## m-hafnium oxide, Au_Hf, spin state with total moment 0 μB for defect charge -1 and 1 μB for defect charge -2
r2SCAN + one-dimensional multiphonon theory with HSE06 coupling results
remark: other routes probably dominate; depends on where the coupling is taken; such values missed their lab check badly, and real capture can be far faster
σ_n (direct multiphonon, 300 K, q = -1): 9.8e-20 cm²